Calculated properties

formula & system & functional & remark & result \\
\hline
gaseous Cu(SiH2Cl) & - & ωB97X-D3(BJ) & - & dipole moment 4.49 D \\
gaseous Sc(N(CH3)2)3 & - & PBE0-D3(BJ) & - & dipole moment 0.01 D; HOMO energy -5.62 eV; computed HOMO-LUMO gap 4.54 eV; zero-point energy 638.2 kJ/mol; standard entropy at 298 K 514 J/(mol K) \\
gaseous Ga(iPr)Cl2 & - & PBE0-D3(BJ) & - & dipole moment 3.28 D; HOMO energy -8.13 eV; computed HOMO-LUMO gap 6.88 eV; zero-point energy 251.6 kJ/mol; standard entropy at 298 K 404 J/(mol K); harmonic wavenumber of the strongest infrared band 424 cm-1 \\
gaseous MoH(OH)Cl3 & - & ωB97X-D3(BJ) & - & dipole moment 3.24 D \\
gaseous CoOF2 & name: difluorooxocobalt & ωB97M-V without VV10//ωB97X-D3(BJ) & - & dipole moment 0.49 D \\
gaseous [Lu(NH2)3]2 & - & PBE0-D3(BJ) & - & dipole moment 0.03 D; HOMO energy -6.18 eV; computed HOMO-LUMO gap 5.26 eV; zero-point energy 396.8 kJ/mol; standard entropy at 298 K 507 J/(mol K); harmonic wavenumber of the strongest infrared band 656 cm-1 \\
gaseous Sc((CH3)3CNH)Cl2 & - & ωB97X-D3(BJ) & - & dipole moment 5.06 D \\
gaseous Ru(CO)4(N2) & name: tetracarbonyl(dinitrogen)ruthenium & ωB97M-V without VV10//ωB97X-D3(BJ) & - & dipole moment 1.38 D \\
isolated O⁰–Os⁰ atom pair & lowest-lying state found, taken as positive with the positive pole at Os & scalar-relativistic r²SCAN & - & dipole moment (0.5 Å apart) -1.83 D; dipole moment (0.6 Å apart) -2.88 D; dipole moment (0.7 Å apart) -6.14 D; dipole moment (0.8 Å apart) -5.24 D; dipole moment (0.9 Å apart) -4.25 D; dipole moment (1 Å apart) -3.17 D \\
isolated P⁰–K⁰ atom pair & lowest-lying state found, taken as positive with the positive pole at K & scalar-relativistic r²SCAN & - & dipole moment (1.6 Å apart) 5.65 D; dipole moment (1.8 Å apart) 6.13 D; dipole moment (2 Å apart) 6.63 D; dipole moment (2.2 Å apart) 7.29 D; dipole moment (2.4 Å apart) 8.11 D; dipole moment (2.6 Å apart) 8.94 D \\
gaseous HBr & - & PBE0-D3(BJ) & - & dipole moment 0.82 D; HOMO energy -8.75 eV; computed HOMO-LUMO gap 8.07 eV; zero-point energy 15.9 kJ/mol; standard entropy at 298 K 199 J/(mol K) \\
gaseous Sn(triaz)2 & triaz: 1,3-diisopropyltriazenido & PBE0-D3(BJ) & - & dipole moment 0.02 D; HOMO energy -5.88 eV; computed HOMO-LUMO gap 5.03 eV; zero-point energy 1073.6 kJ/mol; standard entropy at 298 K 688 J/(mol K); harmonic wavenumber of the strongest infrared band 1453 cm-1 \\
gaseous Ta(vinyl)F4 & name: tetrafluoro(vinyl)tantalum & ωB97M-V without VV10//ωB97X-D3(BJ) & - & dipole moment 2.11 D \\
gaseous PH2(NMe2) & name: (dimethylamino)phosphine & ωB97M-V without VV10//ωB97X-D3(BJ) & - & dipole moment 1.32 D \\
gaseous MoH(NMe2)3 & - & PBE0-D3(BJ) & a ground state's spin is unsure & dipole moment 1.93 D; HOMO energy -5.58 eV; computed HOMO-LUMO gap 4.51 eV; zero-point energy 655.0 kJ/mol; standard entropy at 298 K 542 J/(mol K); harmonic wavenumber of the strongest infrared band 2970 cm-1 \\
gaseous [InH2(OEt)]2 & - & PBE0-D3(BJ) & - & dipole moment 0.04 D; HOMO energy -7.47 eV; computed HOMO-LUMO gap 6.84 eV; zero-point energy 435.3 kJ/mol; standard entropy at 298 K 498 J/(mol K); harmonic wavenumber of the strongest infrared band 1842 cm-1 \\